Calculated properties

formula; space group; system; theory; remark; result
fergusonite gadolinium tantalate; C2/c; Rh incorporated on the Ta sublattice, 1 in every 4 substituted; GGA-PBEsol; -; energy of substitution 9.4 eV
CdBeO2(110) slab; I-42d; 9.8 Å thick layer; optB86b-vdW; -; ionization potential 6.0 eV
L12 Rh3Ta; -; Sb incorporated on the Ta sublattice, 1 in every 8 substituted; r²SCAN+SOC; -; energy of substitution 1.5 eV
In3MgBa; -; film, in (100) orientation,, ~7 Å thick; DFT-LDA; -; average DOS within approximately ±0.2 eV of the Fermi level 0.792 states/eV per atom
ZnCuMg4(100) slab; I422; 16.4 Å thick layer; HSE; doubtful: it includes the strain energy of another functional's geometry; surface energy per unit area 1.0 J/m²
Pd3Co3Fe2(11-20) slab; P3m1; 5.3 Å thick layer; r²SCAN; -; net magnetization 1.6 μB per atom
GaPdSc(10-10) slab; P-62m; 18.9 Å thick layer; r²SCAN; -; surface energy per unit area 1.7 J/m²
AlIn2GaSe2S2; Cm; -; TPSSh; -; theoretical electronic band gap 2.3 eV
RuMgLi2O4; P2/m; neutral Li interstitial, cell size N_atoms = 32; HSE12s; -; "theoretical energy of the lowest unoccupied state relative to the highest occupied state 1.847 eV; total spin magnetic moment of the cell 7 μB; maximum atom-resolved spin moment 1.366 μB"
CaZnO2; Pnma; neutral Ca vacancy, 32-atom cell, from the pure elements; r²SCAN+D3(BJ)-ATM; doubtful: it includes the strain energy of another functional's geometry; E_form 8.9 eV
Ta2PbCdO7; Imma; -; MACE-MPA-0+D3(BJ) (machine-learned potential); -; mean atomic volume 14 Å³/atom
FeOBr; P2/c; neutral O interstitial, 24-atom cell; r²SCANh; -; "theoretical widest gap in the density of states around E_F 2.334 eV; theoretical energy of the lowest unoccupied state relative to the highest occupied state 2.334 eV; total spin magnetic moment of the cell 0.000 μB; maximum atom-resolved spin moment 4.000 μB"
AgLiK2Rb2As2; P-1; -; r²SCAN; -; mean atomic volume 31 Å³/atom
In2Ga6As6BiP; Pm; -; WC; -; average DOS within approximately ±0.4 eV of the Fermi level 0.067 states/eV per atom
HgCd4S4Te; Imm2; -; PET-OMat-S (machine-learned potential); -; formation enthalpy -0.5 eV/atom
Al2Ba3Ge2(100) slab; Immm; 4.3 Å thick layer; r²SCAN; -; average DOS within approximately ±0.2 eV of the Fermi level 1.164 states/eV per atom